DFT-LDA predicts that MoN2Zr [#164] (+3% biaxial strain in the (11-20) plane, other dimensions held) has a D(E) averaged from about 0.2 eV below to about 0.2 eV above EF of 0.323 states/eV per atom.
TPSS gives MoSe2TaTe2 [#156] (+0.8% biaxial strain in the (0001) plane) a D(E) averaged from about 0.2 eV below to about 0.2 eV above EF of 0.513 states/eV per atom.
DFT (PBE) gives B2CoFe [#11] (+1% uniaxial strain along [100]) a D(E) averaged from about 0.2 eV below to about 0.2 eV above EF of 0.648 states/eV per atom, an electron spin polarization in an energy window around EF of -66.76 %, a maximum local spin moment of 1.106 Bohr magnetons, a strain energy Es of 0.766 meV atom⁻¹ and a uniaxial stress σ (positive in tension) of 3.154 GPa.
DFT (PBE) gives Co4GeMg [#187] a D(E) averaged from about 0.2 eV below to about 0.2 eV above EF of 1.685 states/eV per atom, an electron spin polarization in an energy window around EF of -59.39 % and a maximum local spin moment of 1.356 Bohr magnetons.
DFT (PBE) predicts that a sheet of TiReS4 has a D(E) averaged from about 0.2 eV below to about 0.2 eV above EF of 0.306 states/eV per atom.
DFT (PBE) gives Ag2NiSn [P4/nmm] (+3% biaxial strain in the (110) plane) a D(E) averaged from about 0.2 eV below to about 0.2 eV above EF of 0.535 states/eV per atom and a mean biaxial stress (tension positive) of 2.894 GPa.
RPBE gives PdAg2Sn [Fm-3m] a D(E) averaged from about 0.2 eV below to about 0.2 eV above EF of 0.363 states/eV per atom and a mean Fermi speed of 8.841 10⁵ m/s.
PW91 predicts that Pb2TiNbO6 [P4/mmm] (-1.5% uniaxial strain along [110]) has a D(E) averaged from about 0.2 eV below to about 0.2 eV above EF of 0.254 states/eV per atom and a uniaxial stress σ (positive in tension) of -2.405 GPa.
DFT (PBE) gives a sheet of WTiSe3Te a D(E) averaged from about 0.2 eV below to about 0.2 eV above EF of 0.554 states/eV per atom.
DFT-LDA predicts that Hf3N5Nb2 [#166] (at 3 GPa) has a D(E) averaged from about 0.2 eV below to about 0.2 eV above EF of 0.323 states/eV per atom.
DFT (PBEsol) predicts that Al4IrNiRu2 [#25] has a D(E) averaged from about 0.2 eV below to about 0.2 eV above EF of 0.215 states/eV per atom.
DFT (PBE) predicts that MoPt5 [#8] (+1% biaxial strain in the (001) plane) has a D(E) averaged from about 0.2 eV below to about 0.2 eV above EF of 0.951 states/eV per atom.
DFT (PBEsol) gives Cu7In3 [C2] (+2% uniaxial strain along [010], other dimensions held) a D(E) averaged from about 0.2 eV below to about 0.2 eV above EF of 0.264 states/eV per atom.
DFT (PBE) gives AlBSb2 [R3m] (at 3 GPa) a D(E) averaged from about 0.2 eV below to about 0.2 eV above EF of 0.086 states/eV per atom.
DFT (PBEsol) gives MoTi [#65] a D(E) averaged from about 0.2 eV below to about 0.2 eV above EF of 1.138 states/eV per atom and a mean Fermi speed of 4.650 10⁵ m/s.
BLYP predicts that Al2C3Ta5 [#166] has a D(E) averaged from about 0.2 eV below to about 0.2 eV above EF of 0.211 states/eV per atom.
DFT (PBE) predicts that Ag2CoSn [#6] has a D(E) averaged from about 0.2 eV below to about 0.2 eV above EF of 0.796 states/eV per atom, an electron spin polarization in an energy window around EF of -58.70 % and a maximum local spin moment of 1.479 Bohr magnetons.
MS2 predicts that CNNbZr [#160] (+2% biaxial strain in the (0001) plane, other dimensions held) has a D(E) averaged from about 0.2 eV below to about 0.2 eV above EF of 0.342 states/eV per atom and a mean Fermi speed of 6.586 10⁵ m/s.
LAK gives CGa [#194] a D(E) averaged from about 0.2 eV below to about 0.2 eV above EF of 0.358 states/eV per atom.
PW91 predicts that Co3GeSi2Ti3 [#189] (-0.8% biaxial strain in the (0001) plane) has a D(E) averaged from about 0.2 eV below to about 0.2 eV above EF of 0.741 states/eV per atom.
DFT (PBEsol) gives Ta2Mo3Co3 [Amm2] (at 6 GPa) a D(E) averaged from about 0.2 eV below to about 0.2 eV above EF of 1.198 states/eV per atom.
DFT (PBEsol) gives Co3NiCu4 [C2] (+0.5% biaxial strain in the (100) plane) a D(E) averaged from about 0.2 eV below to about 0.2 eV above EF of 1.048 states/eV per atom, an electron spin polarization in an energy window around EF of -68.36 %, a maximum local spin moment of 1.584 Bohr magnetons, a strain energy Es of 0.628 meV atom⁻¹ and a mean biaxial stress (tension positive) of 1.954 GPa.
PBE+D3 gives In3BP2As2 [R3m] a D(E) averaged from about 0.2 eV below to about 0.2 eV above EF of 0.037 states/eV per atom.
revPBE gives CoNi2Si6 [#139] a D(E) averaged from about 0.2 eV below to about 0.2 eV above EF of 0.168 states/eV per atom.
DFT (PBE) gives AlGaNP [#25] (+0.5% biaxial strain in the (010) plane) (remark: doubtful) a D(E) averaged from about 0.2 eV below to about 0.2 eV above EF of 0.035 states/eV per atom.
DFT (PBE) gives Co7Ir [#187] a D(E) averaged from about 0.2 eV below to about 0.2 eV above EF of 0.987 states/eV per atom, an electron spin polarization in an energy window around EF of -35.16 % and a maximum local spin moment of 1.646 Bohr magnetons.
DFT (PBE) predicts that CoCuNi2 [#160] (+1.2% uniaxial strain along [11-20]) has a D(E) averaged from about 0.2 eV below to about 0.2 eV above EF of 1.103 states/eV per atom, a mean Fermi speed of 2.806 10⁵ m/s, an electron spin polarization in an energy window around EF of -66.86 %, a maximum local spin moment of 1.671 Bohr magnetons, a strain energy Es of 1.184 meV atom⁻¹ and a uniaxial stress σ (positive in tension) of 2.670 GPa.
DFT (PBE) predicts that γ-titanium monoaluminide (+2.4% biaxial strain in the (100) plane) has a D(E) averaged from about 0.2 eV below to about 0.2 eV above EF of 0.930 states/eV per atom, a mean Fermi speed of 3.635 10⁵ m/s, a strain energy Es of 11.26 meV atom⁻¹ and a mean biaxial stress (tension positive) of 4.901 GPa.
RPBE gives manganese disulphide [#58] (+4.5% biaxial strain in the (001) plane) (remark: doubtful) a D(E) averaged from about 0.2 eV below to about 0.2 eV above EF of 0.293 states/eV per atom.
LAK predicts that N3NbV2 [#187] (on the lattice of Ta2NbN3) (remark: doubtful) has a D(E) averaged from about 0.2 eV below to about 0.2 eV above EF of 0.095 states/eV per atom.
DFT (PBEsol) gives hexagonal close-packed metallic silver a D(E) averaged from about 0.2 eV below to about 0.2 eV above EF of 0.290 states/eV per atom, a mean Fermi speed of 12.89 10⁵ m/s, a G_VRH of 35.45 GPa, a modulus of elasticity (Hill average) of 96.58 GPa, an elastic constant C11 of 164.9 GPa and an elastic constant C12 of 101.3 GPa. When Ag (fcc, Fm-3m) is measured, the shear modulus is 30.3 GPa and the Young's modulus is 76 GPa (293 K).
r2SCAN+rVV10 predicts that MoS3SeTi [#156] (-1.5% uniaxial strain along [11-20]) (remark: doubtful: the average over energy may be far from the value at the Fermi level itself, and can even change the other way) has a D(E) averaged from about 0.2 eV below to about 0.2 eV above EF of 0.121 states/eV per atom.